{"compound": "an extra Ni atom in amorphous WO3", "system": "mean over cells' lowest sites", "method": "r²SCAN+rVV10 on r²SCAN geometries", "remark": "not checked against measurements; a learned potential made the glass; charge or spin leaves the guest in some cells", "(3+/2+) triple donor level above the valence band [eV]": 0.61}
{"compound": "breakdown of (CH3)2NNH2* into N(CH3)2* and NH2* on an Mo(110) surface carrying a preadsorbed F layer of 10.7 atoms per nm²", "system": "cell cross-section 1.12 nm^2", "method": "optB88-vdW//rev-vdW-DF2", "remark": "the same calculation in rev-vdW-DF2 missed its lab check on clean surfaces' barriers; the layer has a lower arrangement that the search missed; the layer rearranges into a higher form than its reference, and a lower one may exist; any barrier to entering the layer is left out", "Ea,app (from the gas-phase reactant) [eV]": -1.57}
{"compound": "wurtzite AlN", "system": "Mg-Ti pair (MgAl–TiAl), charge -1, spin 1/2, about Cs symmetry, nucleus: Al with 4 N at 1.87 to 1.91 Å, 3.18 Å from the atom with the most spin, mean of 2 alike", "method": "HSE06", "remark": "the isotropic part lacks core polarization", "isotropic component of the aluminum-27 hyperfine interaction [MHz]": 9.39, "²⁷Al dipolar hyperfine coupling b (A∥ = a_iso + 2b) [MHz]": 0.94}
{"compound": "amorphous 2:3:1 indium-gallium-zinc oxide", "system": "O atom (bonded to 1 In and 2 Ga; 3.29 Å from the defect) at an O vacancy holding one H (charge -1; as H on metal; the missing O was bonded to 2 In and 2 Ga; nearest metals Ga at 1.8 Å, In at 2.4 Å, Ga at 2.5 Å, In at 3.1 Å and In at 3.3 Å)", "method": "LAK on r²SCAN geometries", "remark": "such values missed their lab check; a learned potential made the glass; it may ionize in a larger cell; metals trap two of the electrons, and in HSE06 such forms are almost never as stable as charge +1", "oxygen-17 quadrupolar coupling C_Q [MHz]": 5.18}
{"compound": "wet-chemical oxidation of the Si-H bond in a Si(SiH3)F2-H cluster representing silicon by aqueous HO2⁻", "system": "multistep oxidation in 1 M etchant with 3 extra explicit solvent waters", "method": "PBE0-D3(BJ)/SMD//B3LYP-D4", "remark": "this method missed its lab check; the change with temperature is unreliable", "log10 k (Eyring, per bond, k in s⁻¹, 80 °C, 1 M etchant)": 3.3}
{"compound": "C at the Σ19 (116)[1-10] symmetric tilt grain boundary in bcc W", "system": "one solute atom per 0.62 nm²", "method": "r2SCAN", "remark": "this method missed its lab check", "E_seg at the most stable segregation site, relative to an interstitial site in bulk W (negative if bound) [eV]": -2.85}
{"compound": "bare, unpassivated (100) TiN", "system": "Si atom (in SiH3; bonded to 3 H, and to N of the surface) of the adsorbed product of the step Si2H6 → SiH3* + SiH3*, adsorbed at a surface density of 0.86 × 10¹⁴ per cm²", "method": "r²SCAN ΔSCF on r²SCAN+rVV10 geometries", "remark": "not checked against measurements; the product may have lower forms", "vacuum-referenced Si 2p3/2 binding-energy shift (work function of the adsorbate-free surface added) vs. gas-phase Si2H6 (Si bonded to 3 H and Si) [eV]": -2.05, "initial-state contribution to the Si 2p3/2 core-level shift relative to Si bonded to 3 H and Si in gas-phase Si2H6 (work function of the adsorbate-free surface added) [eV]": 0.45, "Si 2p3/2 binding-energy shift due to final-state screening (relative to Si with bonds to 3 H and Si in Si2H6 vapour, after adding the adsorbate-free surface's work function) [eV]": -2.50}
{"compound": "monoclinic ZrO2", "system": "Mo on the Zr site (MoZr), charge +1, spin 1/2, about C1 symmetry, nucleus: Zr with 7 O at 2.05 to 2.27 Å, 3.43 Å from the atom with the most spin", "method": "DD-PBE0 on HSE06 geometries", "Voronoi atomic spin population ρ [electrons]": 0.006}